When a neutral Pb antisite on the S site (next to 3 Bi and 3 Pb) in Pb$_{2}$Bi$_{2}$S$_{3}$Po$_{2}$ (space group P$\bar{3}$m1, trigonal) (periodic cell with 36 atoms) is calculated with rVV10 (remark: doubtful: the moment doesn't fit the electron count, so bands are partly filled on this k-mesh), the total spin moment per cell is 0.710 μB and the largest on-site spin moment is 0.120 μB.